Computed values

EuZn2Ge2 (europium zinc germanide) (P4/nmm, No. 129) by r2SCAN -> electrons per atom (filled shells, Ge 4s) 1.5, band centre from the Fermi level (filled shells, Ge 4s) -8.79 eV, electrons per atom (filled shells, Ge 4p) 3.4, band centre from the Fermi level (filled shells, Ge 4p) -3.18 eV
Na3GaCr2O6 (sodium gallium chromium oxide) (C2/m, No. 12) by r2SCAN+U -> electrons per atom (filled shells, O 2p) 5.1, band centre from the valence band top (filled shells, O 2p) -2.91 eV
BaSrYSbO6 (P222, No. 16) by r2SCAN -> electrons per atom (filled shells, Ba 5p) 5.9, band centre from the valence band top (filled shells, Ba 5p) -10.50 eV, electrons per atom (filled shells, Y 4d) 1.3, band centre from the valence band top (filled shells, Y 4d) -2.40 eV, electrons per atom (filled shells, Sb 5s) 0.7, band centre from the valence band top (filled shells, Sb 5s) -7.22 eV
KIn3S5 (potassium indium sulfide) (C2/m, No. 12) by r2SCAN -> electrons per atom (filled shells, K 3p) 6.0, band centre from the valence band top (filled shells, K 3p) -13.19 eV, electrons per atom (filled shells, In 5s) 0.9, band centre from the valence band top (filled shells, In 5s) -5.60 eV, electrons per atom (filled shells, In 5p) 1.5, electrons per atom (filled shells, S 3p) 4.7
WMo3Te2Se6 (P-6m2, No. 187) by r2SCAN+rVV10 -> electrons per atom (filled shells, Te 5p) 4.1, band centre from the valence band top (filled shells, Te 5p) -3.33 eV, electrons per atom (filled shells, Se 4p) 4.2, band centre from the valence band top (filled shells, Se 4p) -3.82 eV
CaAu2InAl (P4/nmm) by r2SCAN -> electrons per atom (filled shells, Au 5d) 9.6, band centre from the Fermi level (filled shells, Au 5d) -5.25 eV, electrons per atom (filled shells, In 5s) 1.3, band centre from the Fermi level (filled shells, In 5s) -5.68 eV, electrons per atom (filled shells, In 5p) 2.5, band centre from the Fermi level (filled shells, In 5p) -3.12 eV
SrRhIrGa2 (I-4m2) by r2SCAN -> electrons per atom (filled shells, Rh 4d) 8.5, band centre from the Fermi level (filled shells, Rh 4d) -2.39 eV, electrons per atom (filled shells, Ir 5d) 8.2, band centre from the Fermi level (filled shells, Ir 5d) -2.61 eV, electrons per atom (filled shells, Ga 4s) 1.2, band centre from the Fermi level (filled shells, Ga 4s) -6.97 eV
Sc-Mg-Rh compound Sc2MgRh (Fm-3m, No. 225) by r2SCAN -> electrons per atom (filled shells, Sc 3d) 1.9, band centre from the Fermi level (filled shells, Sc 3d) -1.69 eV, electrons per atom (filled shells, Rh 4d) 8.4, band centre from the Fermi level (filled shells, Rh 4d) -2.56 eV